Simulation summary

triclinic Al₂InTlBr₈ (P1̄)
functional: rev-vdW-DF2
formation energy referenced to the C2/m phases of TlAlBr₄ and InAlBr₄: 0.090 meV per atom